Computed values

PBEsol gives a sheet of MgI2 (+1.6% uniaxial strain in its plane, at right angles to a shortest lattice vector, other dimensions held) (remark: doubtful; without LO-TO splitting) a top zone-centre optical mode of 286 cm-1. PBEsol gives trigonal Al2CuLi (P-3m1, #164) a softest optical mode frequency at q = 0 (negative if unstable) of 164.2 cm-1.